Calculated properties

[rev-vdW-DF2//r2SCAN+rVV10] a-Si3N4 with an areal density of 4.3 per nm² for NH2 and 4.3 per nm² for NH, reaction Ru(chd)(CO)3 → Ru(chd)(CO)2* + CO (Ru(chd)(CO)3 = tricarbonyl(1,3-cyclohexadiene)ruthenium) at a full inhibitor layer of acetic acid (bound by AcOH + NH2* → C2H3O2* + NH3; 4.3 per nm²), less one molecule per cell,, simulation cell cross-section 1.16 nm² (remark: not checked against measurements; an unconfirmed saddle; its edge-sharing tetrahedra may be unusually reactive; one patch of a glass that a learned potential made; the slab has a lower form): ΔE‡ relative to the separated reactants = 1.05 eV, ΔE‡ (from the adsorbed state) = 1.69 eV, change in transition-state energy due to the inhibitor (inhibited − uninhibited, most favorable site on each) = 0.17 eV
[LAK on r2SCAN geometries] Al-doped ZnO (P63mc, 6.25% of Zn sites substituted, 2.6×10²¹ cm⁻³), periodically doped with neutral impurities, r2SCAN cell parameters from before doping, excluding SOC (remark: the same calculation in HSE06 missed its lab check): Moss–Burstein shift from rigid-band filling of the pure host to the same electron concentration = 1.965 eV, electron optical mass (pristine host, rigid-band model, same carrier concentration) = 0.579 m₀, unscreened plasma energy of the undoped host in the rigid-band approximation at the same electron concentration = 2.51 eV